DFT results

Compound & Case & Method & Remark & Result \\
\hline
amorphous Ga-Zn oxide (Ga:Zn = 5:1) & Ga atom (bonded to 5 O; 3.85 Å from the defect) at an O vacancy (charge +2; the missing O was bonded to 3 Ga; nearest metals Ga at 2.3 Å, Ga at 2.3 Å, Ga at 2.9 Å, Ga at 3.0 Å and Zn at 3.3 Å) & r²SCAN & such values missed their lab check; a learned potential made the glass; includes a lasting rearrangement of the glass; the sign means little, as η is near 1 & ⁷¹Ga quadrupole coupling C_Q (eQV_zz/h) 7.3 MHz; quadrupolar asymmetry parameter ηQ 0.99 \\
amorphous indium gallium oxide with an atomic In:Ga ratio of 3:1 & Ga atom (bonded to 4 O; 3.29 Å from the defect) at an O vacancy with one H 2.6 Å away (charge -1; as H on metal; the missing O was bonded to 3 In; the metals nearest to the vacant site are In at 1.6 Å, In at 2.2 Å, In at 2.5 Å, In at 2.8 Å and Ga at 3.0 Å) & LAK on r2SCAN geometries & such values missed their lab check; a learned potential made the glass; it may ionize in a larger cell; metals trap two of the electrons, and in HSE06 such forms are almost never as stable as charge +1 & ⁷¹Ga quadrupole coupling C_Q (eQV_zz/h) 17.4 MHz \\
amorphous 2:1:1 indium-gallium-zinc oxide & Ga atom (bonded to 4 O at 1.81 to 1.86 Å), melt-quench model no. 8, without defects & HSE06 on r2SCAN geometries & such values missed their lab check; a learned potential made the glass & ⁷¹Ga quadrupole coupling C_Q (eQV_zz/h) 20.5 MHz \\
amorphous 1:4:1 indium-gallium-zinc oxide & Ga atom (bonded to 5 O at 1.88 to 1.98 Å), melt-quench model no. 3, without defects & r²SCAN & such values missed their lab check; a learned potential made the glass & ⁷¹Ga quadrupole coupling C_Q (eQV_zz/h) -10.8 MHz; quadrupolar asymmetry parameter ηQ 0.67 \\
amorphous gallium zinc oxide with an atomic Ga:Zn ratio of 1:1 & Ga atom (bonded to 4 O; to 5 O without the defect; 2.56 Å from the defect) at an O vacancy (charge +2; the missing O was bonded to 2 Ga and 2 Zn; nearest metals Ga at 2.2 Å, Zn at 2.4 Å, Zn at 2.5 Å, Ga at 2.6 Å and Ga at 3.2 Å) & HSE06 on r2SCAN geometries & such values missed their lab check; a learned potential made the glass & ⁷¹Ga quadrupole coupling C_Q (eQV_zz/h) 16.2 MHz \\
amorphous InGaZnO₄ quenched at 3 K/ps & Ga atom (with a share of the trapped electrons; neighbours O at 1.94, 1.98, 2.07 and 2.25 Å; nearest metal Zn at 2.53 Å; 1.91 Å from the defect) at an O vacancy holding one H (charge -1; as H on metal; the missing O was bonded to 1 In, 1 Ga and 2 Zn; nearest metals Zn at 1.3 Å, Ga at 1.9 Å, Zn at 1.9 Å, In at 2.6 Å and Ga at 3.2 Å) & LAK on r2SCAN geometries & such values missed their lab check; a learned potential made the glass; it may ionize in a larger cell; metals trap two of the electrons, and in HSE06 such forms are almost never as stable as charge +1 & ⁷¹Ga quadrupole coupling C_Q (eQV_zz/h) -20.2 MHz; quadrupolar asymmetry parameter ηQ 0.51 \\
amorphous gallium zinc oxide with an atomic Ga:Zn ratio of 1:2 & Ga atom (bonded to 4 O; 3.93 Å from the defect) at an O vacancy holding two H (charge +2; as one H on metal and a hydroxyl; the missing O was bonded to 1 Ga and 3 Zn; nearest metals Ga at 1.7 Å, Zn at 2.3 Å, Zn at 2.8 Å, Zn at 3.0 Å and Zn at 3.4 Å) & LAK on r2SCAN geometries & such values missed their lab check; a learned potential made the glass & ⁷¹Ga quadrupole coupling C_Q (eQV_zz/h) 15.3 MHz \\
amorphous indium gallium oxide with an atomic In:Ga ratio of 1:2 & Ga atom (bonded to 4 O; 3.62 Å from the defect) at interstitial H (charge +1; as a hydroxyl; nearest metals Ga at 2.4 Å, Ga at 2.5 Å, In at 3.0 Å, Ga at 3.2 Å and Ga at 3.3 Å) & r²SCAN & such values missed their lab check; a learned potential made the glass; includes a lasting rearrangement of the glass & ⁷¹Ga quadrupole coupling C_Q (eQV_zz/h) 16.0 MHz; quadrupolar asymmetry parameter ηQ 0.66 \\
amorphous Ga₂O₃ & Ga atom (bonded to 5 O at 1.86 to 2.13 Å), melt-quench model no. 7, without defects & HSE06 on r2SCAN geometries & such values missed their lab check; a learned potential made the glass & ⁷¹Ga quadrupole coupling C_Q (eQV_zz/h) 12.3 MHz \\
amorphous 3:1:1 indium-gallium-zinc oxide & Ga atom (bonded to 4 O; 3.48 Å from the defect) at interstitial H (charge +1; as a hydroxyl; nearest metals Zn at 2.4 Å, In at 2.6 Å, In at 2.7 Å, In at 2.8 Å and In at 3.4 Å) & r²SCAN & such values missed their lab check; a learned potential made the glass; the sign means little, as η is near 1 & ⁷¹Ga quadrupole coupling C_Q (eQV_zz/h) -19.0 MHz; quadrupolar asymmetry parameter ηQ 0.92 \\
amorphous In-Ga oxide (In:Ga = 1:5) & Ga atom (bonded to 4 O; 3.48 Å from the defect) at an O vacancy holding one H (charge -1; as H on metal; the missing O was bonded to 1 In and 2 Ga; nearest metals In at 1.9 Å, Ga at 2.0 Å, Ga at 2.8 Å, Ga at 3.5 Å and Ga at 3.6 Å) & r²SCAN & such values missed their lab check; a learned potential made the glass; it may ionize in a larger cell; metals trap two of the electrons, and in HSE06 such forms are almost never as stable as charge +1 & ⁷¹Ga quadrupole coupling C_Q (eQV_zz/h) -16.6 MHz; quadrupolar asymmetry parameter ηQ 0.57 \\
amorphous In-Ga-Zn oxide (In:Ga:Zn = 1:3:2) & Ga atom (bonded to 4 O; 3.95 Å from the defect) at interstitial H (charge -1; as a hydroxyl; nearest metals Zn at 2.6 Å, Zn at 2.7 Å, Ga at 2.7 Å, In at 2.8 Å and Ga at 2.9 Å) & LAK on r2SCAN geometries & such values missed their lab check; a learned potential made the glass; metals trap two of the electrons, and in HSE06 such forms are almost never as stable as charge +1 & ⁷¹Ga quadrupole coupling C_Q (eQV_zz/h) 17.5 MHz \\
amorphous 1:3:6 indium-gallium-zinc oxide & Ga atom (bonded to 5 O; 3.97 Å from the defect) at an O vacancy holding one H (charge -1; as H on metal; the missing O was bonded to 2 Ga and 1 Zn; nearest metals Ga at 1.7 Å, Zn at 1.9 Å, Ga at 2.5 Å, Zn at 3.2 Å and Ga at 3.3 Å) & r²SCAN & such values missed their lab check; a learned potential made the glass; it may ionize in a larger cell; metals trap two of the electrons, and in HSE06 such forms are almost never as stable as charge +1 & ⁷¹Ga quadrupole coupling C_Q (eQV_zz/h) -19.6 MHz; quadrupolar asymmetry parameter ηQ 0.58 \\
amorphous 1:1:2 indium-gallium-zinc oxide & Ga atom (bonded to 4 O at 1.80 to 1.89 Å) (the highest in coupling of 3 such), melt-quench model no. 8, without defects & r²SCAN & such values missed their lab check; a learned potential made the glass & ⁷¹Ga quadrupole coupling C_Q (eQV_zz/h) 20.0 MHz; quadrupolar asymmetry parameter ηQ 0.56 \\
amorphous 2:3:1 indium-gallium-zinc oxide & Ga atom (bonded to 4 O; 3.11 Å from the defect) at interstitial H (charge -1; as H on metal; nearest metals In at 1.7 Å, In at 3.0 Å, Ga at 3.1 Å, Ga at 3.3 Å and Ga at 3.6 Å) & LAK on r2SCAN geometries & such values missed their lab check; a learned potential made the glass; usually not the lowest form at this charge & ⁷¹Ga quadrupole coupling C_Q (eQV_zz/h) 14.2 MHz \\
amorphous gallium zinc oxide with an atomic Ga:Zn ratio of 2:1 & Ga atom (bonded to 4 O; 3.81 Å from the defect) at an O vacancy holding one H (charge +1; as H on metal; the missing O was bonded to 2 Ga and 1 Zn; nearest metals Ga at 2.1 Å, Zn at 2.4 Å, Ga at 2.5 Å, Ga at 2.6 Å and Zn at 3.2 Å) & HSE06 on r2SCAN geometries & such values missed their lab check; a learned potential made the glass & ⁷¹Ga quadrupole coupling C_Q (eQV_zz/h) 29.4 MHz \\
amorphous 4:1:1 indium-gallium-zinc oxide & Ga atom (bonded to 5 O; to 4 O without the defect; 2.29 Å from the defect) at interstitial H (charge +1; as a hydroxyl; nearest metals Ga at 2.3 Å, Ga at 2.6 Å, In at 2.7 Å, Zn at 3.2 Å and In at 3.2 Å) & HSE06 on r2SCAN geometries & such values missed their lab check; a learned potential made the glass & ⁷¹Ga quadrupole coupling C_Q (eQV_zz/h) 18.2 MHz \\
amorphous In-Ga-Zn oxide (In:Ga:Zn = 3:1:2) & Ga atom (bonded to 4 O; 3.77 Å from the defect) at interstitial H (charge -1; as H on metal; nearest metals Zn at 1.6 Å, Zn at 1.8 Å, Zn at 3.0 Å, Zn at 3.6 Å and Ga at 3.7 Å) & r²SCAN & such values missed their lab check; a learned potential made the glass; usually not the lowest form at this charge; includes a lasting rearrangement of the glass & ⁷¹Ga quadrupole coupling C_Q (eQV_zz/h) 12.0 MHz; quadrupolar asymmetry parameter ηQ 0.32 \\
amorphous 2:1:2 indium-gallium-zinc oxide & Ga atom (bonded to 4 O; to 5 O without the defect; 2.03 Å from the defect) at an O vacancy (charge +2; the missing O was bonded to 2 In and 1 Ga; nearest metals Ga at 2.0 Å, In at 2.2 Å, In at 2.5 Å, Ga at 3.3 Å and Zn at 3.6 Å) & LAK on r2SCAN geometries & such values missed their lab check; a learned potential made the glass; includes a lasting rearrangement of the glass & ⁷¹Ga quadrupole coupling C_Q (eQV_zz/h) 18.9 MHz \\
amorphous In-Ga oxide (In:Ga = 1:1) & Ga atom (neighbours O at 1.82, 1.83 and 1.84 Å; H at 1.64 Å; nearest metal In at 2.97 Å; 1.64 Å from the defect) at an O vacancy holding one H (charge -1; as H on metal; the missing O was bonded to 1 In and 3 Ga; nearest metals In at 1.5 Å, Ga at 1.7 Å, Ga at 2.1 Å, Ga at 2.7 Å and Ga at 3.0 Å) & LAK on r2SCAN geometries & such values missed their lab check; a learned potential made the glass; metals trap two of the electrons, and in HSE06 such forms are almost never as stable as charge +1; includes a lasting rearrangement of the glass & ⁷¹Ga quadrupole coupling C_Q (eQV_zz/h) 30.1 MHz; quadrupolar asymmetry parameter ηQ 0.37 \\
amorphous In-Ga oxide (In:Ga = 2:1) & Ga atom (bonded to 5 O; 3.84 Å from the defect) at an O vacancy (charge +2; the missing O was bonded to 2 In and 2 Ga; nearest metals In at 1.8 Å, Ga at 2.1 Å, In at 2.2 Å, Ga at 2.6 Å and Ga at 3.4 Å) & LAK on r2SCAN geometries & such values missed their lab check; a learned potential made the glass; includes a lasting rearrangement of the glass & ⁷¹Ga quadrupole coupling C_Q (eQV_zz/h) -16.4 MHz \\
amorphous 1:2:1 indium-gallium-zinc oxide & Ga atom (bonded to 5 O at 1.89 to 2.05 Å), melt-quench model no. 8, without defects & HSE06 on r2SCAN geometries & such values missed their lab check; a learned potential made the glass & ⁷¹Ga quadrupole coupling C_Q (eQV_zz/h) -10.8 MHz \\
amorphous 2:1:3 indium-gallium-zinc oxide & Ga atom (bonded to 5 O; 2.60 Å from the defect) at interstitial H (charge +1; as a hydroxyl; nearest metals In at 2.5 Å, In at 2.6 Å, Ga at 2.6 Å, Zn at 2.7 Å and In at 2.7 Å) & LAK on r2SCAN geometries & such values missed their lab check; a learned potential made the glass & ⁷¹Ga quadrupole coupling C_Q (eQV_zz/h) -16.1 MHz \\